First-principles data

r2SCAN+rVV10 gives SnMe4 adsorbed on bare Cu(111) (coverage 1.14 per nm², intact) a deformation energy of the surface of 0.00 eV, a deformation energy of the adsorbate of 0.06 eV, an interaction energy of the deformed adsorbate and surface of -0.62 eV and a nonlocal dispersion term of the adsorption energy of -0.44 eV.

r2SCAN+rVV10 gives W(NtBu)2(NMe2)2 adsorbed on Si(110), with one H on each top Si atom (coverage 0.60 per nm², intact) a deformation energy of the surface of 0.01 eV, a deformation energy of the adsorbate of 0.04 eV, an interaction energy of the deformed adsorbate and surface of -0.68 eV and a nonlocal dispersion term of the adsorption energy of -0.54 eV.

r2SCAN+rVV10 gives atomic H adsorbed on Ru(0001), with a full layer of H in fcc hollows (coverage 0.99 per nm²) a deformation energy of the surface of 0.14 eV, an interaction energy of the deformed adsorbate and surface of -2.24 eV, a nonlocal dispersion term of the adsorption energy of -0.04 eV, a zero-point energy change on adsorption of 0.19 eV and a highest harmonic wavenumber of the adsorbate of 2006 cm-1.

r2SCAN+rVV10 gives H2S adsorbed on α-cristobalite SiO2(101) with 4.9 Si-H per nm² (coverage 0.61 per nm², intact) a deformation energy of the surface of 0.00 eV, a deformation energy of the adsorbate of 0.00 eV, an interaction energy of the deformed adsorbate and surface of -0.22 eV, a nonlocal dispersion term of the adsorption energy of -0.11 eV, a zero-point energy change on adsorption of 0.04 eV and a highest harmonic wavenumber of the adsorbate of 2707 cm-1.